Simulation summary

Task: estimate the r2SCAN result for an O atom (bonded to 4 In at 2.02 to 2.52 Å) in amorphous InGaZnO_x (In/Ga/Zn molar ratio 4/1/1) (defect-free quenched configuration #6) (remark: such values missed their lab check; a learned potential made the glass; the sign means little, as η is near 1).
Answer: C_Q (e²qQ/h) of ¹⁷O -2.87 MHz and EFG asymmetry parameter η 1

Q: What does HSE06 give for sodium substituting for magnesium neighboring an oxygen-site vacancy (Na_Mg–V_O) in periclase (magnesium oxide) (charge 0, spin 1/2, about C4v symmetry, nucleus: Mg with 5 O at 2.03 to 2.09 Å, with the most spin) (remark: the isotropic part lacks core polarization)?
A: The principal value of A(²⁵Mg) with the lowest magnitude is -14.3 MHz, the principal value of A(²⁵Mg) with the second-largest magnitude is -14.3 MHz and the largest-magnitude ²⁵Mg A-tensor eigenvalue is -19.6 MHz.

Task: estimate the one-shot HSE06 on r²SCAN+rVV10 orbitals and geometries result for a free-standing (101) film of 6 cation layers cut from tetragonal (P42/nmc) ZrO2 (indexed on a 3.6 × 3.6 × 5.2 Å cell, with 2 H2O taken up on each face, doped with 1 Si for Zr per 45 Å² cell, dopants in the second cation layer) (remark: the same calculation in r2SCAN+rVV10 missed its lab check).
Answer: ΔE_seg of Si from the film centre (favourable if < 0) -0.527 eV per Si

Q: What does r²SCAN-D4/SMD//B3LYP-D4 give for Ge-H oxidation of GeH(GeH3)(OH)-H (Ge cluster model) by H2O2(aq) (with 3 extra water molecules treated explicitly, 1 mol L⁻¹ etchant, oxidation via a multistep mechanism) (remark: this method missed its lab check; ωB97M-V's barriers for Ge and SiGe are far above those from measured etch rates)?
A: The Gibbs energy of activation at 25 °C taken as the largest increase from the reactants or any preceding minimum is 115.2 kJ mol⁻¹ and the log10 of the Eyring rate constant per bond (s⁻¹) at 25 °C and 1 M etchant is -7.4.

Task: estimate the HSE06 result for phosphorus substituting for oxygen (P_O) in ordered PbZr0.5Ti0.5O3 (R3m, No. 160) (Wyckoff 9b, neighbors Zr ×1, Ti ×1, Pb ×1, avg. distance 2.19 Å) (remark: an unsure finite-size correction; the host's gap is unsure; not checked against measurements).
Answer: (7+/3+) transition level above the valence band 2.35 eV and (7+/3+) transition level below the conduction band 1.56 eV

Q: What does HSE06 on r²SCAN geometries give for a Zn atom (bonded to 4 O at 1.84 to 2.07 Å) in amorphous indium zinc oxide with an atomic In:Zn ratio of 1:5 (defect-free quenched configuration #3) (remark: such values missed their lab check; a learned potential made the glass)?
A: The ⁶⁷Zn quadrupolar coupling constant C_Q is 33.3 MHz.

Task: estimate the one-shot HSE06 on r²SCAN+rVV10 orbitals and geometries result for a vacuum-separated ZrO2 (-111) slab containing 6 cation layers and constructed from the monoclinic structure (space group P21/c) (bare, Y_Zr (1) with H_i (1) per 44 Å² cell, both in the surface cation layer) (remark: the same calculation in r2SCAN+rVV10 missed its lab check).
Answer: Y seg. energy vs. mid-slab position (favourable when negative) -1.665 eV per Y

Task: estimate the HSE06 result for As_Ga near the interface of pseudomorphic In0.5Ga0.5As on InP(001) (5.2 Å into the In0.5Ga0.5As from interface 1, site bonded to 4 As) (remark: one site in one model; this method missed its lab check).
Answer: defect effective U parameter centered on charge state +1 0.29 eV

Task: estimate the r²SCAN+rVV10 result for ZrO2 in space group Pca2₁ (No. 29) (-2% biaxial strain in the (011) plane of the film).
Answer: ⟨δ_polar⟩ of the anions from fluorite sites 0.300 Å

Task: estimate the DD-RSH-CAM result for interstitial Fe in wurtzite BeO (P63mc) (remark: a lower state may be missing; a further charge may be stable; this method missed its lab check).
Answer: lower limit of the stable charge states -4 e

Task: estimate the r2SCAN result for an In atom (bonded to 6 O; 3.29 Å from the defect) at an O vacancy (charge +2; the missing O was bonded to 3 In and 1 Zn; nearest metals Zn at 2.0 Å, In at 2.4 Å, In at 2.5 Å, In at 2.6 Å and In at 3.3 Å) in amorphous In-Zn oxide (In:Zn = 2:1) (remark: not checked against measurements; a learned potential made the glass; without the cell's charged background, about 0.2 eV higher per unit of positive charge; with the core hole its sign may differ).
Answer: In 1s binding energy shift in the initial-state approximation, relative to the In mean in the pristine film 0.24 eV and initial-state chemical shift of the In 1s XPS binding energy from the same atom's defect-free value 0.37 eV

Task: estimate the rev-vdW-DF2 result for B adsorbed on Al/Ru-terminated RuAl(110) (B at 1.3 at./nm², strongest binding site).
Answer: height of the boron atom over the uppermost atoms of the pristine surface 1.20 Å, shortest d(B–Ru) 1.95 Å and AIM atomic charge q_B -0.17 e

Q: What does HSE06 give for a sulfur substitutional neighboring a nickel interstitial (S_Si–Ni_i) in silicon-I (charge +1, spin 1/2, about C1 symmetry, nucleus: Si with 4 Si at 2.35 to 2.36 Å, 4.64 Å from the atom with the most spin)?
A: The net unpaired spin inside the atomic Voronoi polyhedron is 0.027 electrons, the local s-channel spin population (PAW-sphere projection) is 0.004 electrons, the site-projected net spin of p character (PAW sphere) is 0.007 electrons and the d contribution to the site's PAW-sphere spin magnetisation is 0.001 electrons.

Task: estimate the PBEsol result for Si diffusion within the Σ5 symmetric tilt grain boundary with (210) boundary plane and [001] tilt axis in fcc Rh (remark: the same calculation in r2SCAN missed its lab check).
Answer: energy difference between substitutional Si and the most stable state of Si there 0.00 eV, ΔE(Si_Rh–V_Rh) vs. the lowest-energy Si configuration there 1.22 eV and relative stability of the Si interstitial/interstitialcy (energy above the lowest-energy Si state there) 0.09 eV

Q: What does HSE06 ΔSCF on r²SCAN+rVV10 geometries give for an O atom (in C7H9MgO3; bonded to 2 O) of the adsorbed product of the step O-Mg(EtCp)* + O3 → O-Mg(EtCpO3)* (earlier: Mg(EtCp)2 binds at O-H and loses EtCp as EtCpH) on α-cristobalite SiO2(101) surface with 4.9 single silanol groups per nm² (adsorption density 0.61 nm⁻²) (remark: its lab check passed, but had no case like this; the product may have lower forms; less sure, as electrons probably drifted into a level that the hole pulls down)?
A: The binding energy Eb of the oxygen 1s level with respect to the vacuum level of the surface without adsorbates (calibrated to one measured line) is 539.17 eV and the binding energy offset of the oxygen 1s photoemission peak from the substrate's own peak is 1.22 eV.

Task: estimate the HSE06//r²SCAN+rVV10 result for OH-covered amorphous HfO2 (6.7 nm⁻²) at a HF coverage of 0.8 nm⁻² (lateral cell area of 1.20 nm²) (remark: a rebuilt layer, which a real surface needn't reach; one patch of a glass that a learned potential made).
Answer: shift of the vacuum level from the unmodified surface, relative to the potential deep in the slab 0.11 eV

Q: What does r²SCAN ΔSCF give for an O atom (neighbours In at 2.16 Å (which has 5 O), In at 2.21 Å (5 O), In at 2.32 Å (5 O), Zn at 2.48 Å (5 O); 1.65 Å from the defect) at an O vacancy (charge +2; the missing O was bonded to 3 In and 1 Zn; nearest metals In at 2.0 Å, Zn at 2.3 Å, In at 2.4 Å, In at 2.7 Å and In at 3.5 Å) in amorphous indium zinc oxide with an atomic In:Zn ratio of 1:3 (remark: not checked against measurements; a learned potential made the glass; includes a lasting rearrangement of the glass; without the cell's charged background, about 0.2 eV higher per unit of positive charge)?
A: The O 1s core-level binding energy shift relative to the O average in the defect-free film is -0.18 eV.

Task: estimate the HSE06 on r²SCAN geometries result for an O atom (bonded to 1 Ga and 3 Zn at 1.92 to 2.09 Å) in amorphous gallium zinc oxide with an atomic Ga:Zn ratio of 1:2 (defect-free quenched configuration #3) (remark: such values missed their lab check; a learned potential made the glass).
Answer: C_Q (e²qQ/h) of ¹⁷O -3.82 MHz

Q: What does HSE06 give for aluminum substituting for carbon (Al_C) in 4H-silicon carbide (at the k site of C, total magnetic moment 2 μ_B for q = +3 and 1 μ_B for q = +2) (remark: the spin is unsure; the same atoms are lower as another defect)?
A: The (3+/2+) triple donor level above the valence band is 0.65 eV and the (3+/2+) triple donor level below the conduction band is 2.49 eV.

Q: What does RPBE//rev-vdW-DF2 give for hydrogen transfer from adsorbed Ta(NH2)I5 to the N-terminated ε-TaN(10-11) surface to form adsorbed Ta(NH)I5 (remark: this method puts whole depositions too far uphill; a pose with a barely broken bond is lower)?
A: The reaction energy at infinite separation of the adsorbed species is -0.22 eV.

Task: estimate the r2SCAN result for a tellurium divacancy (V_Te–V_Te) in zinc-blende cadmium telluride (most stable geometry for each charge state) (remark: the pair may not be bound; not checked against measurements).
Answer: P_min (q = +4, EF at VBM), lowest principal value of the elastic dipole tensor Pij (P > 0 for expansion) 21.0 eV, middle principal elastic dipole moment at charge +4, Fermi level at VBM (sign convention: positive expands the crystal) 21.6 eV and largest principal value of the elastic dipole tensor in charge state +4 with the Fermi level at the VBM (positive for lattice expansion) 21.8 eV

Q: What does r2SCAN give for an In atom (with a share of the trapped electrons; neighbours O at 2.16, 2.17, 2.24, 2.26 and 2.57 Å; nearest metal In at 2.80 Å; 1.91 Å from the defect) at an O vacancy with one H 2.3 Å away (charge -1; as H on metal; the missing O was bonded to 3 In and 1 Ga; the metals nearest to the vacant site are In at 1.9 Å, In at 1.9 Å, Ga at 2.1 Å, In at 2.6 Å and Ga at 3.6 Å) in InGaZnO4 in the amorphous phase (remark: such values missed their lab check, which had only other elements; a learned potential made the glass; it may ionize in a larger cell; metals trap two of the electrons, and in HSE06 such forms are almost never as stable as charge +1)?
A: The quadrupole coupling constant C_Q of ¹¹⁵In is -219 MHz and the EFG asymmetry parameter η is 0.32.

Q: What does G0W0@ωB97X-D3(BJ)//ωB97X-D3(BJ) give for gaseous AsMe2(NCO) (name: (isocyanato)dimethylarsine) (remark: not checked against measurements)?
A: The electron binding energy of occupied level 12, numbered downward from the highest with degenerate levels taken together is 22.7 eV, the electron binding energy of occupied level 13, numbered downward from the highest with degenerate levels taken together is 23.9 eV, the electron binding energy of occupied level 14, numbered downward from the highest with degenerate levels taken together is 28.5 eV and the electron binding energy of occupied level 15, numbered downward from the highest with degenerate levels taken together is 33.5 eV.

Q: What does r²SCAN+rVV10 give for the etch reaction FeCl2(s) + TMEDA(g) → FeCl2(TMEDA)(g) (TMEDA = tetramethylethylenediamine) of FeCl2 in its bulk form (C2/m)?
A: The overall reaction energy, normalized per atom removed is -0.13 eV.